Simulation summary

GGA-PBE predicts that tetragonal LiZnMn2Te4 (I-4, tetragonal) has a volume per atom of 30.4 Å^3/atom.

HSEsol predicts that monoclinic TlAlSi2Te6 (C2, monoclinic) has a net spin moment of 0.00 μB/atom.

GGA-PBE gives trigonal SrMg2P2 (P-3m1, trigonal) an E_form of -0.99 eV per atom.

r2SCAN+U+rVV10 predicts that rhombohedral CoRuCl6 (R3, rhombohedral) has a crystal density of 3.41 g/cm³ and an energy above the convex hull of competing phases of 6 meV atom⁻¹.

r²SCAN predicts that rhombohedral SrTiAs2O6 (R-3, rhombohedral) has an E_form of -2.19 eV per atom.

r2SCAN+U predicts that NaMoO2 (R-3m) has an E_form of -1.98 eV per atom.

r2SCAN+rVV10 gives CsRb3O2 (P-4m2) a volume per atom of 26.2 Å^3/atom.

r²SCAN gives MnPTe3 (R-3) a magnetization μ_0M (r2SCAN) of 0.00 T.